Q: What does LAK on r²SCAN geometries give for an O atom (bonded to 3 In and 1 Zn; 2.79 Å from the defect) at interstitial H (charge +1; as a hydroxyl; nearest metals Zn at 2.3 Å, Zn at 2.4 Å, Zn at 2.6 Å, In at 2.8 Å and Zn at 3.0 Å) in amorphous phase of In-Ga-Zn-O with 5:1:3 cation stoichiometry (remark: such values missed their lab check; a learned potential made the glass)?
A: The oxygen-17 quadrupolar coupling C_Q is 1.73 MHz.